First-principles data

formula & symmetry & functional & remark & result \\
\hline
NaLiFe(PO$_{4}$)F & Pnma, orthorhombic & r2SCAN+U & - & distance to the convex hull 4 meV atom⁻¹; density 3.34 g/cm^3 \\
La$_{5}$Mg & P4/mmm, tetragonal & r²SCAN & - & reflectivity (450 nm) 67 %; reflectivity (550 nm) 62 %; reflectivity (633 nm) 63 %; reflectivity (650 nm) 64 % \\
YRhGa$_{2}$ & Cmcm, orthorhombic & r²SCAN & - & abs. cross section per particle volume (small sphere in water, 400–700 nm) 20 μm²/μm³; abs. cross section per particle volume (small sphere in water, 700–1350 nm) 6.6 μm²/μm³ \\
VSbS$_{3}$ & Pnma, orthorhombic & r2SCAN+rVV10 & - & computed smallest valence-to-conduction band separation at the same k-point 0.56 eV; computed band gap with SOC 0.55 eV \\
Yb2Ti2O7 & Fd-3m & r²SCAN & - & ⟨q$_{Bader}$⟩(Yb) 2.17 e; ⟨q$_{Bader}$⟩(Ti) 2.38 e; ⟨q$_{Bader}$⟩(O) -1.30 e \\
Hf$_{4}$Ni$_{3}$Cu & Pmm2, orthorhombic & r²SCAN & - & ⟨q$_{Bader}$⟩(Hf) 1.48 e; ⟨q$_{Bader}$⟩(Ni) -1.51 e; ⟨q$_{Bader}$⟩(Cu) -1.38 e \\
CsTaSiS$_{5}$ & P$\bar{1}$, triclinic & r2SCAN + spin-orbit coupling & - & spin-orbit-induced spin splitting in the valence band 0.00 meV; α (VB spin splitting) 0.00 eV Å; spin splitting Δ$_{CB}$ 0.00 meV; conduction band spin splitting parameter α$_{c}$ 0.00 eV Å \\
Fe$_{3}$Pt$_{7}$ & C2/m, monoclinic & r²SCAN & - & ⟨q$_{Bader}$⟩(Fe) 0.94 e; ⟨q$_{Bader}$⟩(Pt) -0.40 e \\
LiCr$_{5}$Se$_{8}$ & Cm, monoclinic & r²SCAN & - & NN Cr–Se separation 2.47 Å; NN Li–Se separation 2.67 Å \\
D023-ZrGa$_{3}$ & I4/mmm, tetragonal & r²SCAN & - & maximum ρλ over the transport axes 31.6 ×10⁻¹⁶ Ω m² \\
Pd$_{6}$ZnSi & I4/mmm, tetragonal & r²SCAN & - & maximum ρλ over the transport axes 12.3 ×10⁻¹⁶ Ω m² \\
Heusler DyAg2In & - & r²SCAN & metallic, and in good metals electrons carry most of the heat & electronic thermal conductivity from the Wiedemann–Franz law at 300 K 36 W/mK; bulk/shear modulus ratio 3.13; longitudinal wave speed c$_{L}$ 3.57 km/s; transverse sound velocity 1.69 km/s; average sound velocity 1.90 km/s; Debye temperature (Θ$_{D}$) 206 K; minimum lattice thermal conductivity 0.51 W/mK \\
LaYO$_{2}$Te & I4mm, tetragonal & r2SCAN shifted to the HSE06 gap & - & computed excess of the optical onset over the energy gap 0.78 eV; E$_{onset}$ (direct absorption, α = 10/μm) 3.11 eV; direct contribution to the absorption coefficient at 589 nm 0.00 per μm; limiting efficiency of a 0.5-micrometre-thick solar cell based on the direct absorption spectrum 2.9 % \\
Rh2ZnGa & P4/mmm & r²SCAN & - & average interband ε₂ between 800 and 2500 nm 15 \\
TiSiTe$_{6}$ & C2/m, monoclinic & r2SCAN+rVV10 & - & ΔE$_{f}$ -0.31 eV/atom \\
ZnThN$_{2}$ & R$\bar{3}$m, rhombohedral & r²SCAN & - & magnitude of C$_{Q}$(Th) 4513 MHz; maximum thorium nuclear quadrupole resonance (NQR) frequency 1354 MHz; nitrogen electric field gradient (V$_{zz}$) 3.29 ×10²¹ V/m²; η of the EFG at N 0.00; magnitude of C$_{Q}$(N) 1.63 MHz; maximum nitrogen nuclear quadrupole resonance (NQR) frequency 1.22 MHz \\